First-principles data

PBEsol gives a slab cut parallel to the (110) plane of CrZn₄ (about 13 Å thick ({210} on the underlying cubic axes), with Cu for the outermost Zn) an average nearest-neighbor distance of 2.547 Å, a z_max − z_min of the atomic positions of 11.14 Å and a nearest-neighbour distance from a substitution site to the rest of the slab of 2.415 Å. LDA gives the point defect Pt_Ag in MgAg₂In in Fm3̄m, cubic (1 in 16) (remark: doubtful) a D(E) averaged from about 0.4 eV below to about 0.4 eV above EF of 0.233 states/eV per atom. r2SCAN gives Sc₅Bi (010) in Cmmm, orthorhombic (20.9 Å film) a D(E) averaged from about 0.2 eV below to about 0.2 eV above EF of 1.829 states/eV per atom. HSE06 predicts that AgInSnTe₄ in I4̄, tetragonal has a calculated largest gap near EF of 1.376 eV and a calculated energy of the lowest unoccupied state relative to the highest occupied state of 1.376 eV.